## hydroxylated monoclinic ZrO₂ (-111) facet with 4.5 μ-OH groups per nm², Cl atom (bonded to Ta; accepting 2 H bonds from O; one of 3 alike) of intact adsorbed TaCl5, areal coverage of 0.75 per square nanometer
PBEsol ΔSCF on r2SCAN+rVV10 geometries results
remark: its lab check passed, but had no case like this; a bond of the surface opens
core-level Cl 2p3/2 binding energy (from the vacuum level of the adsorbate-free surface, calibrated to one measured line): 203.70 eV

## gas-phase dissociative ionization e⁻ + MoO2Cl(NMe2) → MoO2(NMe2) + Cl⁺ + 2 e⁻
CCSD(T)//ωB97X-D3(BJ) results
remark: not checked against measurements; some of this molecule's thresholds have a large triples correction
thermochemical threshold energy at 0 K: 17.24 eV

## densified amorphous SiO2, reaction Si-O + H2 → Si-H + H-O of one molecule with one Si-O bond, at one 1.63 Å bond picked as typical, with the attacked Si bonded to 4 O, and the leaving O to 2 Si at an angle of 131° to the bond
r2SCAN+rVV10 results
remark: not checked against measurements; the glass is a bond-switching model
energy of the molecule beside the bond before it reacts (relative to the free gas and the empty glass): -0.03 eV

## intermediate of the gas-phase ligand exchange Sc(Me-amd)Cp2 + BH3 → ScHCp2 + BH2N(C(CH3)(NCH3))(CH3), singlet, with both the old and the new bonds; Me-amd: N,N'-dimethylacetamidinate
PBE0-D3(BJ)//ωB97X-D3(BJ) results
remark: not checked against measurements
enthalpy at 298 K relative to the separated reactants: -168.6 kJ/mol

## an intermediate of the gas-phase insertion WF6 + SiHCl → W(SiHClF)F5, singlet, with both the old and the new bonds, off the path
ωB97M-V//ωB97X-D3(BJ) results
remark: not checked against measurements
enthalpy at 298 K relative to the separated reactants: -42.9 kJ/mol

## bare Al(111), C atom (in C5H7CuO2; bonded to O and 2 C; one of 2 alike) of the adsorbed product of the step Cu(acac)2 → Cu(acac)* + acac*, coverage 0.91 per nm²
r2SCAN on r2SCAN+rVV10 geometries results
remark: the product may have lower forms; a charge-transfer final state, so the main line may lie higher
Bader charge of C (with the core hole, counting its charge): -0.38 e
adsorbate's gain of Bader electrons with the core hole (which overstates the charge transfer): 1.10

## amorphous In-Ga-Zn-O (In:Ga:Zn = 2:3:1), O atom (bonded to 3 In and 1 Zn; 2.60 Å from the defect) at an O vacancy (charge +2; the missing O was bonded to 1 In, 2 Ga and 1 Zn; nearest metals In at 2.0 Å, Ga at 2.0 Å, Zn at 2.2 Å, Ga at 2.4 Å and Ga at 3.4 Å)
LAK on r2SCAN geometries results
remark: such values missed their lab check; a learned potential made the glass; includes a lasting rearrangement of the glass
quadrupole coupling C_Q of ¹⁷O: 3.15 MHz

## C₂H₅ adsorbate on Rh(111) with a preadsorbed Me-amd density of 2.5 nm⁻², 1.57 nm² cell, Me-amd: N,N'-dimethylacetamidinate
r2SCAN+rVV10//rev-vdW-DF2 results
remark: the same calculation in rev-vdW-DF2 missed its lab check on clean surfaces; the slab's lower magnetic state isn't used; the clean surface's cell may differ in width
change in adsorption energy from the clean surface (positive if weaker): 0.04 eV